With RPBE, we obtain for the (201) surface of BiNiSe (P213) (no spin) a surface energy of 0.31 J m⁻².
Calculations on the (331) surface of CdZn7S8 (F-43m) with DFT-r2SCAN (remark: may be polar) yield a surface energy of 0.74 J m⁻².
Calculations on a bismuth indate(100) slab (#33) with DFT-r2SCAN yield a surface energy of 0.92 J m⁻².
With DFT-r2SCAN, we obtain for a HfSiV(111) slab (#129) a surface energy of 2.42 J m⁻².
Calculations on an As12BaRh4(100) slab (#204) with r2SCAN+rVV10 yield a surface energy of 0.88 J m⁻².
With DFT-r2SCAN, we obtain for a lithium hexaboride(211) slab (#221) a surface energy of 1.45 J m⁻².
Calculations on an IrZn4(121) slab (#87) with DFT-PBEsol yield a surface energy of 1.24 J m⁻².
Calculations on a Cu2HfRh(001) slab (#139) with r2SCAN+rVV10 yield a surface energy of 2.43 J m⁻².
Calculations on the (211) surface of SrAg2Ga (Pnma) with DFT-r2SCAN yield a surface energy of 0.76 J m⁻².
With DFT-r2SCAN, we obtain for the (11-20) surface of Zr5Ge3C (P63/mcm) a surface energy of 1.88 J m⁻².
With DFT-r2SCAN, we obtain for a FeIr3(221) slab (#221) a surface energy of 2.58 J m⁻².
Calculations on the (131) surface of NiRu2Al3 (Cmmm) (no spin) with DFT-r2SCAN yield a surface energy of 2.41 J m⁻².
With r2SCAN+rVV10, we obtain for the (20-1) surface of BiScS2 (C2/c) (remark: perhaps lowered by a distortion) a surface energy of 0.59 J m⁻².
Calculations on an AlSi3Ti2(113) slab (#38) with DFT-r2SCAN yield a surface energy of 1.72 J m⁻².
With DFT-r2SCAN, we obtain for a Hf3N4Y(01-18) slab (#166) a surface energy of 1.55 J m⁻².
With r2SCAN+rVV10, we obtain for an Ag2In2S5Zn(312) slab (#8) a surface energy of 0.59 J m⁻².